Simulation summary

Pd5InSb (space group P4/mmm) was studied in WC, where its average volume per atom equals 17.2 Å3/atom.
Hf3Pt2 (space group P-3m1) was studied in DFT (r2SCAN) (remark: doubtful), where its average volume per atom equals 21.0 Å3/atom.